| formula | case | functional | remark | Rh 3d5/2 core-level binding energy (CLBE, Fermi-level reference, aligned to one measured peak) [eV] | E_B(Rh 3d5/2) − E_B(substrate Rh 3d5/2) [eV] |
|---|---|---|---|---|---|
| bare Rh(111) | surface Rh atom (bonded to 9 Rh, and to 2 C of the adsorbate; 0.2 Å above the adsorbate-free surface's top heavy atom; one of 2 alike) beside intact adsorbed Ru(EtCp)2, coverage 1.01 per nm² | RPBE ΔSCF on r2SCAN+rVV10 geometries | its lab check passed, but had no case like this; partly dissociated, with a bond stretched by over 18% | 307.17 | -0.05 |